Computed values

Q: What does LAK on r2SCAN geometries give for a Zn atom (bonded to 6 O; to 4 O without the defect; 2.53 Å from the defect) at interstitial H (charge +1; as a hydroxyl; nearest metals Zn at 2.3 Å, Zn at 2.4 Å, In at 2.5 Å, Zn at 2.5 Å and Zn at 2.6 Å) in amorphous indium zinc oxide with an atomic In:Zn ratio of 1:2 (remark: such values missed their lab check; a learned potential made the glass)?
A: The quadrupole coupling C_Q of ⁶⁷Zn is -16.7 MHz.

Q: What does HSE06 on r2SCAN geometries give for a Zn atom (bonded to 4 O; 3.69 Å from the defect) at an O vacancy holding one H (charge -1; as H on metal; the missing O was bonded to 2 In and 2 Zn; nearest metals Zn at 1.8 Å, Zn at 1.9 Å, In at 2.1 Å, In at 2.6 Å and Zn at 3.7 Å) in amorphous In-Ga-Zn-O (In:Ga:Zn = 3:1:1) (remark: such values missed their lab check; a learned potential made the glass; it may ionize in a larger cell; metals trap two of the electrons, and in HSE06 such forms are almost never as stable as charge +1)?
A: The quadrupole coupling C_Q of ⁶⁷Zn is -29.5 MHz.

Q: What does HSE06 on r2SCAN geometries give for a Zn atom (bonded to 4 O; to 5 O without the defect; 2.14 Å from the defect) at an O vacancy holding one H (charge -1; as H on metal; the missing O was bonded to 1 In and 3 Zn; nearest metals Zn at 1.3 Å, In at 2.0 Å, Zn at 2.1 Å, Zn at 2.3 Å and Zn at 3.1 Å) in amorphous indium zinc oxide with an atomic In:Zn ratio of 1:3 (remark: such values missed their lab check; a learned potential made the glass; it may ionize in a larger cell; metals trap two of the electrons, and in HSE06 such forms are almost never as stable as charge +1; the sign means little, as η is near 1)?
A: The quadrupole coupling C_Q of ⁶⁷Zn is -9.2 MHz.

Task: estimate the HSE06 on r2SCAN geometries result for a Zn atom (bonded to 4 O; 3.78 Å from the defect) at an O vacancy (charge +2; the missing O was bonded to 2 Ga and 1 Zn; nearest metals Zn at 2.8 Å, Ga at 2.9 Å, Ga at 3.0 Å, Zn at 3.0 Å and Ga at 3.3 Å) in amorphous Ga-Zn oxide (Ga:Zn = 1:2) (remark: such values missed their lab check; a learned potential made the glass; includes a lasting rearrangement of the glass).
Answer: quadrupole coupling C_Q of ⁶⁷Zn 27.1 MHz

Task: estimate the LAK on r2SCAN geometries result for a Zn atom (bonded to 4 O; 2.42 Å from the defect) at an O vacancy with one H 2.2 Å away (charge -1; as H on metal; the missing O was bonded to 1 Ga and 3 Zn; the metals nearest to the vacant site are Ga at 1.5 Å, Zn at 1.7 Å, Zn at 1.8 Å, Zn at 2.0 Å and Ga at 3.3 Å) in amorphous gallium zinc oxide with an atomic Ga:Zn ratio of 1:1 (remark: such values missed their lab check; a learned potential made the glass; metals trap two of the electrons).
Answer: quadrupole coupling C_Q of ⁶⁷Zn 20.7 MHz

Task: estimate the LAK on r2SCAN geometries result for a Zn atom (neighbours O at 1.89, 2.04 and 2.06 Å; H at 1.66 Å; nearest metal Zn at 2.68 Å; 1.66 Å from the defect) at an O vacancy holding one H (charge +1; as H on metal; the missing O was bonded to 4 Zn; nearest metals Zn at 2.0 Å, Zn at 2.0 Å, Zn at 2.9 Å, Zn at 2.9 Å and Zn at 3.3 Å) in amorphous In-Ga-Zn-O (In:Ga:Zn = 1:3:6) (remark: such values missed their lab check; a learned potential made the glass; the sign means little, as η is near 1).
Answer: quadrupole coupling C_Q of ⁶⁷Zn 17.9 MHz and field-gradient asymmetry η 0.95

Task: estimate the r2SCAN meta-GGA result for a Zn atom (bonded to 4 O; 3.67 Å from the defect) at an O vacancy (charge +2; the missing O was bonded to 2 In and 1 Ga; nearest metals In at 2.3 Å, Ga at 2.7 Å, In at 2.8 Å, Ga at 3.1 Å and Ga at 3.3 Å) in amorphous In-Ga-Zn-O (In:Ga:Zn = 1:4:1) (remark: such values missed their lab check; a learned potential made the glass).
Answer: quadrupole coupling C_Q of ⁶⁷Zn 27.6 MHz and field-gradient asymmetry η 0.82

Q: What does r2SCAN meta-GGA give for a Zn atom (bonded to 4 O; 3.92 Å from the defect) at an O vacancy holding two H (charge 0; as two H on metals; the missing O was bonded to 1 Ga and 3 Zn; nearest metals Zn at 1.7 Å, Zn at 2.0 Å, Ga at 2.3 Å, Zn at 2.9 Å and Ga at 3.2 Å) in amorphous In-Ga-Zn oxide (In:Ga:Zn = 1:3:2) (remark: such values missed their lab check; a learned potential made the glass)?
A: The quadrupole coupling C_Q of ⁶⁷Zn is 31.8 MHz and the field-gradient asymmetry η is 0.26.

Task: estimate the r2SCAN meta-GGA result for a Zn atom (bonded to 4 O; 3.61 Å from the defect) at interstitial H (charge -1; as H on metal; nearest metals Zn at 1.8 Å, In at 1.9 Å, Zn at 2.3 Å, Zn at 2.9 Å and In at 3.5 Å) in amorphous indium zinc oxide with an atomic In:Zn ratio of 2:1 (remark: such values missed their lab check; a learned potential made the glass; usually not the lowest form at this charge; the sign means little, as η is near 1).
Answer: quadrupole coupling C_Q of ⁶⁷Zn -20.4 MHz and field-gradient asymmetry η 0.99

Q: What does LAK on r2SCAN geometries give for a Zn atom (bonded to 5 O; to 6 O without the defect; 3.00 Å from the defect) at interstitial H (charge -1; as H on metal; nearest metals Ga at 1.7 Å, Zn at 1.8 Å, Ga at 2.2 Å, Zn at 3.0 Å and Ga at 3.1 Å) in amorphous gallium zinc oxide with an atomic Ga:Zn ratio of 2:1 (remark: such values missed their lab check; a learned potential made the glass; usually not the lowest form at this charge)?
A: The quadrupole coupling C_Q of ⁶⁷Zn is 20.0 MHz.

Task: estimate the r2SCAN meta-GGA result for a Zn atom (bonded to 4 O at 1.90 to 2.10 Å) in amorphous In-Ga-Zn oxide (In:Ga:Zn = 2:1:2) (defect-free, quenched sample 5) (remark: such values missed their lab check; a learned potential made the glass).
Answer: quadrupole coupling C_Q of ⁶⁷Zn 21.4 MHz and field-gradient asymmetry η 0.82

Q: What does LAK on r2SCAN geometries give for a Zn atom (bonded to 5 O; 3.77 Å from the defect) at interstitial H (charge -1; as H on metal; nearest metals Ga at 1.7 Å, Zn at 1.8 Å, Zn at 2.3 Å, Ga at 2.4 Å and Ga at 3.5 Å) in amorphous In-Ga-Zn oxide (In:Ga:Zn = 1:1:2) (remark: such values missed their lab check; a learned potential made the glass; usually not the lowest form at this charge)?
A: The quadrupole coupling C_Q of ⁶⁷Zn is 25.4 MHz.

Task: estimate the r2SCAN meta-GGA result for a Zn atom (bonded to 4 O; 2.36 Å from the defect) at interstitial H (charge +1; as a hydroxyl; nearest metals Zn at 2.2 Å, Zn at 2.4 Å, Zn at 2.5 Å, Zn at 2.6 Å and Zn at 3.0 Å) in amorphous In-Zn oxide (In:Zn = 1:5) (remark: such values missed their lab check; a learned potential made the glass; includes a lasting rearrangement of the glass).
Answer: quadrupole coupling C_Q of ⁶⁷Zn 21.2 MHz and field-gradient asymmetry η 0.51

Q: What does r2SCAN meta-GGA give for a Zn atom (bonded to 4 O; 3.98 Å from the defect) at an O vacancy (charge 0; the missing O was bonded to 5 Zn; nearest metals Zn at 1.9 Å, Zn at 2.0 Å, Zn at 2.1 Å, Zn at 2.4 Å and Zn at 2.6 Å) in amorphous gallium zinc oxide with an atomic Ga:Zn ratio of 1:5 (remark: such values missed their lab check; a learned potential made the glass; the sign means little, as η is near 1)?
A: The quadrupole coupling C_Q of ⁶⁷Zn is 24.1 MHz and the field-gradient asymmetry η is 0.96.

Q: What does HSE06 on r2SCAN geometries give for a Zn atom (bonded to 4 O; 2.98 Å from the defect) at an O vacancy holding one H (charge -1; as H on metal; the missing O was bonded to 1 In, 1 Ga and 1 Zn; nearest metals Ga at 1.8 Å, Zn at 2.5 Å, In at 2.6 Å, Zn at 3.0 Å and In at 3.5 Å) in amorphous In-Ga-Zn-O (In:Ga:Zn = 4:2:3) (remark: such values missed their lab check; a learned potential made the glass; it may ionize in a larger cell; metals trap two of the electrons, and in HSE06 such forms are almost never as stable as charge +1)?
A: The quadrupole coupling C_Q of ⁶⁷Zn is 54.0 MHz.

Q: What does HSE06 on r2SCAN geometries give for a Zn atom (bonded to 4 O; 3.49 Å from the defect) at an O vacancy (charge 0; the missing O was bonded to 3 In and 1 Zn; nearest metals Zn at 1.9 Å, In at 1.9 Å, In at 2.1 Å, In at 2.3 Å and Ga at 3.3 Å) in amorphous In-Ga-Zn-O (In:Ga:Zn = 2:1:3) (remark: such values missed their lab check; a learned potential made the glass)?
A: The quadrupole coupling C_Q of ⁶⁷Zn is 13.0 MHz.

Task: estimate the HSE06 on r2SCAN geometries result for a Zn atom (bonded to 3 O; to 4 O without the defect; 1.95 Å from the defect) at an O vacancy (charge 0; the missing O was bonded to 1 In and 3 Zn; nearest metals In at 1.5 Å, Zn at 1.9 Å, Zn at 2.2 Å, Zn at 2.9 Å and Zn at 3.3 Å) in amorphous In-Zn oxide (In:Zn = 1:1) (remark: such values missed their lab check; a learned potential made the glass).
Answer: quadrupole coupling C_Q of ⁶⁷Zn -30.1 MHz

Task: estimate the r2SCAN meta-GGA result for a Zn atom (bonded to 4 O; 3.92 Å from the defect) at an O vacancy (charge 0; the missing O was bonded to 2 In, 1 Ga and 1 Zn; nearest metals Zn at 1.4 Å, In at 1.8 Å, In at 2.3 Å, Ga at 2.7 Å and Ga at 3.8 Å) in amorphous In-Ga-Zn oxide (In:Ga:Zn = 2:3:1) (remark: such values missed their lab check; a learned potential made the glass).
Answer: quadrupole coupling C_Q of ⁶⁷Zn 15.1 MHz and field-gradient asymmetry η 0.79

Task: estimate the r2SCAN meta-GGA result for a Zn atom (bonded to 4 O; 3.65 Å from the defect) at an O vacancy holding one H (charge -1; as H on metal; the missing O was bonded to 2 Ga and 1 Zn; nearest metals Ga at 1.5 Å, Ga at 1.5 Å, Zn at 2.0 Å, Zn at 3.8 Å and In at 3.8 Å) in amorphous InGaZnO4 (remark: such values missed their lab check; a learned potential made the glass; metals trap two of the electrons, and in HSE06 such forms are almost never as stable as charge +1).
Answer: quadrupole coupling C_Q of ⁶⁷Zn -12.3 MHz and field-gradient asymmetry η 0.16

Q: What does r2SCAN meta-GGA give for a Zn atom (bonded to 4 O; to 5 O without the defect; 2.21 Å from the defect) at an O vacancy (charge 0; the missing O was bonded to 1 In, 1 Ga and 2 Zn; nearest metals In at 1.7 Å, Zn at 1.9 Å, Zn at 2.2 Å, Ga at 2.6 Å and In at 3.6 Å) in amorphous In-Ga-Zn-O (In:Ga:Zn = 3:2:1) (remark: such values missed their lab check; a learned potential made the glass; includes a lasting rearrangement of the glass)?
A: The quadrupole coupling C_Q of ⁶⁷Zn is 13.3 MHz and the field-gradient asymmetry η is 0.26.

Q: What does LAK on r2SCAN geometries give for a Zn atom (bonded to 4 O and 1 H; to 4 O without the defect; 1.96 Å from the defect) at interstitial H (charge -1; as H on metal; nearest metals In at 1.8 Å, Zn at 2.0 Å, In at 2.6 Å, Ga at 3.0 Å and Ga at 3.2 Å) in amorphous In-Ga-Zn-O (In:Ga:Zn = 4:1:1) (remark: such values missed their lab check; a learned potential made the glass; usually not the lowest form at this charge)?
A: The quadrupole coupling C_Q of ⁶⁷Zn is 22.6 MHz.

Task: estimate the LAK on r2SCAN geometries result for a Zn atom (bonded to 4 O; 2.95 Å from the defect) at interstitial H (charge -1; as a hydroxyl; nearest metals In at 2.6 Å, In at 2.6 Å, In at 2.8 Å, In at 2.9 Å and Zn at 2.9 Å) in amorphous In-Ga-Zn-O (In:Ga:Zn = 10:1:1) (remark: such values missed their lab check; a learned potential made the glass; metals trap two of the electrons, and in HSE06 such forms are almost never as stable as charge +1; includes a lasting rearrangement of the glass).
Answer: quadrupole coupling C_Q of ⁶⁷Zn 29.6 MHz

Task: estimate the HSE06 on r2SCAN geometries result for a Zn atom (bonded to 5 O; 3.99 Å from the defect) at interstitial H (charge -1; as H on metal; nearest metals In at 1.8 Å, In at 2.1 Å, Zn at 2.2 Å, Zn at 2.4 Å and Zn at 3.2 Å) in amorphous In-Ga-Zn-O (In:Ga:Zn = 1:1:4) (remark: such values missed their lab check; a learned potential made the glass; usually not the lowest form at this charge).
Answer: quadrupole coupling C_Q of ⁶⁷Zn -13.2 MHz

Task: estimate the LAK on r2SCAN geometries result for a Zn atom (bonded to 4 O; to 5 O without the defect; 2.07 Å from the defect) at an O vacancy holding one H (charge -1; as H on metal; the missing O was bonded to 1 In and 3 Zn; nearest metals Zn at 1.7 Å, Zn at 1.9 Å, In at 2.0 Å, Zn at 2.1 Å and Zn at 3.3 Å) in amorphous In-Ga-Zn-O (In:Ga:Zn = 3:1:2) (remark: such values missed their lab check; a learned potential made the glass; it may ionize in a larger cell; metals trap two of the electrons, and in HSE06 such forms are almost never as stable as charge +1).
Answer: quadrupole coupling C_Q of ⁶⁷Zn -15.9 MHz

Task: estimate the HSE06 on r2SCAN geometries result for a Zn atom (bonded to 5 O at 2.00 to 2.14 Å) in amorphous In-Ga-Zn oxide (In:Ga:Zn = 1:2:1) (defect-free, quenched sample 6) (remark: such values missed their lab check; a learned potential made the glass).
Answer: quadrupole coupling C_Q of ⁶⁷Zn 22.6 MHz

Task: estimate the r2SCAN meta-GGA result for a Zn atom (bonded to 4 O; 3.80 Å from the defect) at interstitial H (charge +1; as a hydroxyl; nearest metals Zn at 2.4 Å, Ga at 2.4 Å, In at 2.4 Å, In at 2.5 Å and Zn at 2.6 Å) in amorphous In-Ga-Zn-O (In:Ga:Zn = 5:1:3) (remark: such values missed their lab check; a learned potential made the glass).
Answer: quadrupole coupling C_Q of ⁶⁷Zn -37.2 MHz and field-gradient asymmetry η 0.39